First-principles data

When the neutral aluminum vacancy in Al2As4Ba2Mg in C2/m (36-site supercell, all Δμ = 0 relative to the elemental phases) is calculated with PBEsol, the formation energy is 1.91 eV.